First-principles data

According to r2SCAN, BaVN3 [P21/m] has an average partial charge on barium by Bader partitioning of 1.49 e, an average partial charge on vanadium by Bader partitioning of 1.84 e and an average partial charge on nitrogen by Bader partitioning of -1.11 e.

According to r²SCAN+rVV10, C18H18N8Pd [P-1] has an average partial charge on palladium by Bader partitioning of 0.86 e, an average partial charge on carbon by Bader partitioning of 0.34 e, an average partial charge on nitrogen by Bader partitioning of -1.00 e and an average partial charge on hydrogen by Bader partitioning of 0.06 e.